Computed values

Crystal  Case  Functional  Remark  Phonon frequency at 50% thermal conductivity accumulation [THz]  Phonon mean free path (MFP) at which cumulative κ reaches 50% of the total [nm]
GaAs  P_i, charge state +1, free-carrier scattering neglected, defect concentration 1 × 10²⁰ cm⁻³, T = 300 K, RTA  HSE06 (partly with r2SCAN force constants) + T-matrix and Boltzmann transport  the same calculation in r2SCAN missed its lab check on dopants that give free carriers; the defect's scattering is probably a little low; from a small supercell, whose images affect the defect strongly  2.1  67